Computed values

Ga8Lu2Ni (P4/mmm, tetragonal) was studied in PBE, where its maximum atom-resolved spin moment equals 0.000 μB.
Ge2O8SiSn (Pm, monoclinic) (-1% (001) biaxial strain) was studied in PET-OMat-S+D3(BJ) (machine-learned potential), where its cell volume per atom equals 9.7 A^3/atom.
ordered Hf0.25Ti0.75O2 (Immm, orthorhombic) (+2.25% (001) biaxial strain) was studied in GFN1-xTB (tight binding), where its cell volume per atom equals 10.1 A^3/atom.
Br2PPb2Rb (P-6m2, hexagonal) (-2% (0001) biaxial strain) was studied in HSE06@PBE, where its theoretical minimum direct band gap equals 0.734 eV.
Within HSE06@PBE, BaO6PbZr2 (Pmm2, orthorhombic) (uniaxial ε_[001] = +3%, ε⊥ = 0) is found to have a theoretical energy band gap of 4.91 eV.
Within PBE, marcasite-type RuSb2 (Pnnm) (remark: without LO-TO splitting) is found to have a maximum zone-center phonon frequency (no LO-TO splitting) of 232 1/cm.
SSiZr (P4/nmm, tetragonal) was studied in PBE+D3(BJ) (remark: doubtful), where its second-order elastic constant C44 equals 87.94 GPa, its ν_VRH equals 0.215, its polycrystalline P-wave velocity equals 7.308 km/s, its speed of sound (shear waves, polycrystal) equals 4.401 km/s and its ΘD (elastic) equals 568.4 K.
CNbSSc (R3m, rhombohedral) (-2.4% uniaxial deformation along [0001]) was studied in r2SCAN+rVV10, where its theoretical energy band gap equals 0.00 eV.